Relaxed structures from a DFT study of O on As's site at the Al core of the 30° Shockley partial in AlAs (F-43m)

They can include metastable forms and reference structures, such as a clean host or a free molecule. Learned potentials proposed many of the starting structures, and made any amorphous part.

The defect in the dipole's cell (Al288As287O, charge +2, net moment 1 μB), relaxed in r2SCAN:
576
Lattice="21.4726 -19.6914 0.9582 20.3661 19.6914 -0.876 0 0 16.0645" pbc="T T T"
As 12.511 9.423 -0.381
Al 14.845 10.24 -0.261
Al 28.777 10.217 -0.293
As 17.216 6.146 -0.203
As 24.188 6.13 -0.156
Al 19.54 6.955 -0.166
Al 26.491 6.954 -0.205
As 19.512 9.412 -0.186
As 26.467 9.404 -0.218
Al 21.831 10.226 -0.175
As 14.87 12.711 -0.245
Al 17.207 13.515 -0.166
Al 24.147 13.499 -0.174
As 21.96 2.856 -0.077
As 29.035 2.885 -0.075
Al 17.288 3.69 -0.133
Al 24.268 3.676 -0.089
As 21.833 12.684 -0.148
As 17.266 15.978 -0.086
As 24.169 15.957 -0.104
Al 19.603 16.808 -0.057
Al 15.24 0.417 0.039
Al 22.07 0.4 0.036
As 12.995 -0.462 0.125
Al 26.915 -2.864 0.232
Al 13.017 -2.925 0.279
As 29.34 -6.946 0.38
As 31.679 -3.586 0.358
Al 10.746 -6.312 0.467
Al 31.665 -6.084 0.471
As 10.78 -3.901 0.47
As 8.408 -7.032 0.602
Al 6.103 -2.905 0.711
Al 34 -2.754 0.789
As 6.145 -0.432 0.848
As 41.252 -0.417 1.043
Al 3.906 0.442 0.95
As 34.124 -0.258 1.15
Al 38.953 0.417 1.093
As 4.229 2.886 1.199
O 32.522 2.905 1.184
Al 34.262 3.614 1.333
Al 6.593 3.686 1.268
As 6.651 6.148 1.369
As 34.511 6.081 1.493
Al 8.998 6.936 1.551
Al 11.345 10.269 1.603
As 11.44 2.819 1.662
As 13.705 6.142 1.707
Al 29.959 6.964 1.664
As 29.954 9.41 1.692
As 9.595 -0.617 1.755
Al 13.764 3.682 1.784
As 27.661 6.149 1.798
Al 16.036 6.961 1.79
Al 23.022 6.95 1.848
As 16.018 9.424 1.759
As 22.992 9.406 1.83
Al 18.347 10.233 1.818
Al 25.304 10.22 1.796
As 18.362 12.695 1.844
As 25.299 12.673 1.818
As 30.253 -0.273 1.945
As 18.464 2.863 1.897
As 25.448 2.856 1.92
Al 20.781 3.678 1.916
Al 27.739 3.705 1.853
As 20.708 6.134 1.852
Al 20.685 13.512 1.868
As 20.735 15.973 1.945
Al 23.056 16.804 1.929
As 23.256 -0.425 2.046
Al 25.555 0.399 2.016
As 16.309 -0.415 2.102
Al 11.786 0.404 2.052
Al 18.613 0.41 2.058
Al 32.286 1.221 2.099
As 18.727 -16.815 2.192
Al 21.057 -15.982 2.158
As 21.136 -13.524 2.237
Al 23.465 -12.702 2.248
Al 21.133 -6.159 2.248
As 21.08 -3.699 2.181
Al 16.441 -2.873 2.209
Al 23.396 -2.881 2.185
Al 16.477 -12.75 2.292
As 16.503 -10.284 2.325
As 23.495 -10.239 2.277
Al 18.825 -9.445 2.28
Al 25.825 -9.419 2.322
As 18.814 -6.983 2.265
As 25.83 -6.949 2.294
Al 14.183 -6.169 2.348
As 14.142 -3.711 2.306
As 28.145 -3.631 2.273
Al 30.473 -2.745 2.297
Al 28.16 -6.113 2.363
Al 9.565 -3.019 2.395
As 30.494 -10.273 2.465
Al 11.897 -9.457 2.463
As 11.882 -7.012 2.497
As 32.837 -6.937 2.504
Al 7.243 -6.215 2.618
Al 35.173 -6.127 2.699
As 7.256 -3.764 2.668
Al 7.497 0.413 2.734
As 35.216 -3.646 2.765
Al 37.581 -2.873 2.88
As 2.826 -0.422 2.964
Al 0.534 0.421 3.013
As 37.78 -0.414 3.076
Al 35.485 0.398 3.137
As 7.816 2.824 3.261
As 35.483 2.879 3.342
Al 33.455 6.976 3.532
Al 10.187 3.592 3.604
As 10.18 6.078 3.588
As 12.51 9.423 3.635
As 31.131 6.183 3.665
Al 12.51 6.943 3.692
Al 28.784 10.227 3.707
As 14.946 2.858 3.832
As 17.211 6.138 3.813
Al 26.494 6.963 3.81
As 19.514 9.411 3.828
As 26.473 9.414 3.794
Al 14.842 10.248 3.751
Al 21.834 10.228 3.84
As 14.859 12.722 3.762
Al 17.198 13.517 3.85
Al 24.162 13.509 3.841
As 28.821 2.836 3.888
As 21.96 2.857 3.933
Al 17.277 3.678 3.886
Al 24.264 3.68 3.916
As 24.193 6.134 3.857
Al 19.536 6.952 3.851
As 21.845 12.69 3.865
As 17.248 15.981 3.93
As 24.216 15.974 3.908
As 26.691 -0.428 4.05
Al 22.102 0.402 4.048
Al 28.982 0.364 3.963
Al 19.583 16.807 3.962
As 19.803 -0.419 4.06
Al 15.085 0.409 4.076
As 22.205 -16.81 4.154
Al 17.496 -15.988 4.168
Al 24.543 -15.982 4.17
Al 19.969 -12.709 4.247
As 17.61 -3.7 4.212
As 24.582 -3.697 4.213
Al 19.916 -2.876 4.18
Al 26.902 -2.874 4.247
As 12.748 -0.43 4.189
Al 30.964 3.843 4.173
As 17.64 -13.534 4.285
As 24.621 -13.522 4.258
Al 26.957 -12.707 4.324
As 19.993 -10.249 4.283
As 26.994 -10.239 4.342
Al 15.374 -9.439 4.344
Al 22.318 -9.429 4.28
As 15.354 -6.986 4.338
As 22.308 -6.969 4.263
Al 17.663 -6.157 4.274
Al 24.633 -6.156 4.287
Al 12.959 -2.885 4.299
As 13.066 -10.277 4.435
Al 29.328 -9.422 4.446
As 29.344 -6.94 4.393
As 31.703 -3.583 4.361
Al 10.691 -6.153 4.488
Al 31.669 -6.08 4.476
As 10.647 -3.664 4.499
As 8.401 -7.011 4.611
Al 6.174 -2.904 4.721
Al 34.057 -2.832 4.786
As 6.428 -0.436 4.813
Al 32.255 0.888 4.789
Al 4.086 0.412 4.934
As 34.314 -0.39 5.142
As 41.189 -0.418 5.074
Al 38.894 0.419 5.127
As 4.258 2.869 5.201
Al 6.609 3.675 5.265
As 6.659 6.141 5.371
Al 34.588 3.813 5.468
As 34.601 6.238 5.539
Al 9.001 6.936 5.559
Al 11.343 10.269 5.617
As 11.397 2.79 5.704
As 13.694 6.124 5.727
Al 29.952 6.993 5.722
As 29.949 9.433 5.702
Al 13.742 3.657 5.811
As 27.658 6.151 5.815
Al 16.029 6.951 5.804
As 16.014 9.417 5.769
As 22.992 9.403 5.846
Al 18.346 10.228 5.832
Al 25.304 10.216 5.812
As 25.295 12.667 5.839
As 30.328 -0.307 5.927
As 18.468 2.864 5.91
As 25.402 2.853 5.944
As 32.335 3.036 5.924
Al 20.784 3.679 5.93
Al 27.678 3.704 5.907
As 20.71 6.134 5.866
Al 23.023 6.949 5.864
As 18.363 12.69 5.853
Al 20.688 13.509 5.879
As 20.741 15.971 5.948
Al 23.062 16.808 5.93
Al 18.625 0.41 6.041
As 16.329 -0.421 6.054
As 23.253 -0.424 6.078
Al 25.551 0.398 6.057
As 18.675 -16.808 6.162
Al 21.022 -15.982 6.151
As 21.124 -13.524 6.247
As 21.084 -3.69 6.203
Al 16.441 -2.877 6.207
Al 23.399 -2.878 6.204
Al 16.547 -12.667 6.318
Al 23.454 -12.7 6.261
As 16.537 -10.22 6.35
As 23.489 -10.238 6.291
Al 18.852 -9.412 6.299
Al 25.821 -9.421 6.339
As 18.826 -6.958 6.287
As 25.827 -6.953 6.309
Al 14.189 -6.174 6.346
Al 21.143 -6.147 6.267
As 14.144 -3.718 6.282
As 28.142 -3.648 6.281
Al 30.469 -2.768 6.294
Al 11.657 0.39 6.271
Al 11.902 -9.462 6.446
As 11.886 -7.018 6.44
Al 28.157 -6.124 6.377
As 30.494 -10.274 6.475
As 32.833 -6.936 6.518
Al 7.239 -6.227 6.643
Al 9.538 -3.016 6.632
Al 35.173 -6.146 6.727
As 7.233 -3.78 6.721
As 35.218 -3.672 6.808
Al 37.575 -2.877 6.907
As 2.857 -0.415 6.909
Al 0.559 0.422 6.98
Al 7.364 0.435 6.956
As 37.724 -0.413 7.126
Al 35.433 0.464 7.189
As 9.539 -0.609 7.253
As 7.775 2.857 7.297
As 35.671 2.907 7.443
Al 10.162 3.609 7.633
As 10.17 6.089 7.605
Al 33.435 7.029 7.57
As 12.509 9.422 7.648
As 31.118 6.237 7.729
Al 12.505 6.944 7.707
Al 28.774 10.222 7.732
As 14.972 2.862 7.847
As 17.218 6.148 7.829
Al 26.492 6.956 7.836
As 19.513 9.412 7.846
As 26.467 9.405 7.813
Al 14.846 10.235 7.767
As 14.87 12.703 7.779
Al 29.073 0.454 7.921
As 28.849 2.896 7.907
Al 17.293 3.692 7.901
Al 31.088 3.809 7.866
As 24.188 6.133 7.877
Al 19.543 6.954 7.868
Al 21.834 10.224 7.858
As 21.834 12.682 7.883
Al 17.207 13.51 7.863
Al 24.149 13.496 7.859
As 17.27 15.973 7.939
As 24.169 15.955 7.927
As 21.945 2.855 7.956
Al 24.247 3.68 7.95
Al 19.607 16.805 7.974
As 22.201 -16.808 8.142
As 19.766 -0.414 8.082
As 26.775 -0.408 8.054
Al 15.241 0.418 8.071
Al 22.074 0.4 8.068
Al 17.62 -15.976 8.23
Al 24.544 -15.986 8.164
As 17.595 -3.686 8.23
As 24.595 -3.687 8.227
Al 19.905 -2.869 8.196
As 12.995 -0.461 8.157
As 17.675 -13.518 8.309
As 24.621 -13.526 8.261
Al 19.992 -12.696 8.271
Al 26.96 -12.721 8.332
As 20.008 -10.237 8.301
Al 22.33 -9.421 8.299
As 22.317 -6.961 8.279
Al 17.657 -6.143 8.293
Al 24.641 -6.148 8.303
Al 13.019 -2.925 8.31
Al 26.917 -2.865 8.255
As 26.993 -10.251 8.355
Al 15.373 -9.412 8.368
As 15.343 -6.96 8.36
As 29.34 -6.95 8.409
As 31.685 -3.588 8.386
As 13.055 -10.218 8.463
Al 29.327 -9.432 8.461
Al 10.749 -6.312 8.496
Al 31.665 -6.087 8.494
As 10.782 -3.901 8.5
As 8.409 -7.029 8.627
Al 6.104 -2.91 8.743
Al 34.043 -2.847 8.821
As 6.145 -0.435 8.879
Al 3.905 0.441 8.979
As 41.259 -0.422 9.072
Al 38.961 0.415 9.117
As 34.247 -0.385 9.189
As 4.221 2.886 9.222
Al 6.587 3.684 9.296
As 6.647 6.146 9.399
Al 34.586 3.78 9.492
As 34.597 6.215 9.546
Al 8.995 6.932 9.581
Al 11.341 10.261 9.634
As 11.439 2.819 9.695
As 13.705 6.142 9.739
Al 29.944 7.03 9.745
As 29.943 9.463 9.736
As 9.595 -0.619 9.786
As 32.282 3.044 9.819
Al 13.764 3.682 9.816
As 27.663 6.151 9.839
Al 16.036 6.961 9.822
As 16.016 9.424 9.792
Al 18.347 10.231 9.85
Al 25.311 10.217 9.834
As 18.47 2.867 9.935
Al 27.7 3.699 9.926
As 20.713 6.135 9.887
Al 23.029 6.948 9.889
As 22.997 9.404 9.865
As 18.361 12.693 9.876
As 25.302 12.671 9.852
Al 20.686 13.509 9.9
As 30.117 -0.422 10.019
Al 25.57 0.404 10.047
As 25.417 2.858 9.963
Al 20.789 3.68 9.96
As 20.736 15.97 9.977
Al 23.058 16.802 9.961
As 16.312 -0.411 10.134
As 23.268 -0.421 10.076
Al 11.785 0.403 10.084
Al 18.616 0.413 10.091
As 18.764 -16.817 10.21
Al 21.081 -15.984 10.181
As 21.086 -3.688 10.212
Al 16.444 -2.867 10.241
Al 23.401 -2.876 10.215
Al 32.264 0.656 10.154
As 21.144 -13.525 10.268
Al 16.545 -12.675 10.331
Al 23.468 -12.706 10.279
As 23.492 -10.244 10.309
Al 18.854 -9.413 10.313
As 18.828 -6.958 10.297
As 25.814 -6.968 10.326
Al 21.145 -6.145 10.279
As 14.144 -3.702 10.339
As 28.105 -3.686 10.304
Al 30.432 -2.859 10.344
As 16.538 -10.226 10.36
Al 25.82 -9.432 10.354
Al 14.186 -6.159 10.382
Al 28.142 -6.153 10.395
Al 9.566 -3.021 10.427
As 30.491 -10.279 10.495
Al 11.899 -9.441 10.505
As 11.885 -6.998 10.531
As 32.835 -6.946 10.533
Al 7.248 -6.223 10.654
Al 35.18 -6.168 10.739
As 7.258 -3.77 10.701
As 35.239 -3.702 10.811
Al 7.495 0.412 10.765
Al 37.596 -2.896 10.915
As 2.831 -0.424 10.996
Al 0.539 0.42 11.044
As 37.822 -0.438 11.114
Al 35.552 0.404 11.172
As 7.811 2.824 11.291
As 35.704 2.868 11.44
Al 10.184 3.591 11.635
As 10.177 6.077 11.62
Al 33.445 7.007 11.579
As 31.116 6.259 11.738
Al 12.507 6.942 11.724
As 12.508 9.421 11.668
Al 31.112 3.843 11.816
As 17.211 6.139 11.846
As 26.478 9.411 11.837
Al 14.842 10.24 11.791
Al 28.789 10.226 11.773
As 14.86 12.712 11.812
As 14.946 2.859 11.865
As 28.881 2.87 11.92
Al 17.278 3.68 11.92
As 24.203 6.134 11.899
Al 19.537 6.952 11.885
Al 26.509 6.958 11.857
As 19.514 9.412 11.861
Al 21.835 10.228 11.873
As 21.845 12.689 11.898
Al 17.2 13.509 11.886
Al 24.164 13.508 11.874
As 24.216 15.973 11.941
Al 28.964 0.405 12.032
As 21.978 2.862 11.981
Al 24.289 3.68 11.984
As 17.254 15.971 11.972
Al 19.589 16.802 11.997
As 19.808 -0.414 12.091
As 26.688 -0.429 12.091
Al 15.086 0.411 12.109
Al 22.107 0.406 12.078
As 22.212 -16.811 12.189
Al 17.638 -15.979 12.239
Al 24.548 -15.985 12.203
As 17.614 -3.692 12.245
As 24.577 -3.697 12.246
Al 19.921 -2.87 12.213
As 12.748 -0.428 12.222
As 17.678 -13.52 12.322
As 24.621 -13.525 12.292
Al 19.994 -12.697 12.285
As 20.005 -10.239 12.317
Al 22.327 -9.424 12.315
As 22.309 -6.965 12.296
Al 24.632 -6.157 12.321
Al 17.669 -6.147 12.308
Al 12.959 -2.882 12.333
Al 26.896 -2.88 12.28
Al 26.956 -12.712 12.357
As 26.991 -10.245 12.375
Al 15.383 -9.42 12.381
As 15.36 -6.97 12.373
As 29.339 -6.954 12.427
As 31.699 -3.609 12.409
As 13.076 -10.249 12.476
Al 29.326 -9.433 12.48
Al 10.691 -6.149 12.526
Al 31.669 -6.103 12.514
As 10.646 -3.66 12.533
As 8.402 -7.011 12.658
Al 6.176 -2.906 12.753
Al 34.072 -2.885 12.817
As 6.43 -0.438 12.845
Al 4.088 0.411 12.967
As 41.206 -0.424 13.109
Al 32.245 0.65 13.121
As 34.39 -0.446 13.172
Al 38.919 0.418 13.167
As 4.258 2.868 13.238
Al 6.609 3.675 13.299
As 6.659 6.14 13.406
Al 34.605 3.757 13.461
As 34.597 6.199 13.56
Al 9.001 6.935 13.593
As 11.394 2.79 13.736
As 32.316 2.985 13.746
Al 11.343 10.267 13.653
Al 13.739 3.657 13.842
As 13.693 6.124 13.759
Al 16.027 6.95 13.838
Al 29.982 6.955 13.797
As 16.015 9.415 13.808
As 29.957 9.408 13.77
Al 25.304 10.216 13.848
As 18.47 2.864 13.944
As 20.71 6.134 13.9
As 27.679 6.142 13.864
Al 23.024 6.949 13.898
As 22.991 9.404 13.88
Al 18.346 10.227 13.865
As 18.364 12.689 13.891
As 25.294 12.668 13.873
Al 20.688 13.509 13.912
As 30.23 -0.389 14.021
As 25.486 2.865 14.003
Al 20.786 3.679 13.967
Al 27.801 3.696 13.963
As 20.742 15.971 13.985
Al 23.063 16.808 13.963
As 16.329 -0.421 14.087
As 23.25 -0.419 14.111
Al 18.627 0.41 14.072
Al 25.545 0.407 14.091
As 18.736 -16.815 14.247
Al 21.062 -15.983 14.21
As 21.084 -3.689 14.236
Al 16.442 -2.876 14.241
Al 23.4 -2.875 14.239
As 21.134 -13.524 14.289
Al 16.538 -12.681 14.343
Al 23.46 -12.7 14.299
As 23.489 -10.24 14.327
Al 18.851 -9.416 14.331
As 18.825 -6.96 14.32
As 25.817 -6.963 14.344
Al 21.143 -6.147 14.3
As 14.144 -3.717 14.317
As 28.114 -3.676 14.317
Al 30.441 -2.834 14.347
Al 11.657 0.39 14.304
As 16.536 -10.231 14.38
Al 25.819 -9.427 14.373
Al 14.188 -6.173 14.382
Al 28.146 -6.144 14.411
As 30.494 -10.275 14.512
Al 11.897 -9.458 14.484
As 11.885 -7.014 14.477
As 32.833 -6.939 14.559
Al 7.238 -6.225 14.684
Al 9.537 -3.015 14.666
Al 35.17 -6.139 14.774
As 7.233 -3.779 14.757
As 35.208 -3.66 14.871
Al 37.573 -2.881 14.943
As 2.861 -0.416 14.944
Al 0.564 0.421 15.019
Al 7.364 0.436 14.989
As 37.739 -0.418 15.159
As 9.539 -0.608 15.287
Al 35.451 0.449 15.262
As 7.776 2.857 15.331
As 35.639 2.891 15.474
As 10.171 6.09 15.639
Al 33.43 7.012 15.589
Al 10.163 3.61 15.666
Al 12.505 6.945 15.741
As 31.176 6.075 15.778
As 14.968 2.861 15.878
Al 31.397 3.601 15.942
Al 29.03 0.435 16.019
As 19.763 -0.416 16.114
As 26.743 -0.413 16.089
As 22.216 -16.811 16.202
Al 24.554 -15.985 16.209
Al 19.903 -2.872 16.23
Al 17.595 -15.978 16.273
As 17.66 -13.526 16.34
As 24.625 -13.525 16.299
Al 19.982 -12.701 16.306
As 20.001 -10.244 16.335
Al 22.324 -9.424 16.334
As 22.314 -6.965 16.314
Al 17.653 -6.15 16.326
Al 24.638 -6.149 16.339
As 17.593 -3.692 16.263
As 24.592 -3.688 16.263
Al 26.963 -12.718 16.368
As 26.995 -10.248 16.39
Al 15.368 -9.428 16.397
As 15.34 -6.973 16.392
As 13.053 -10.236 16.49
Al 29.328 -9.429 16.497
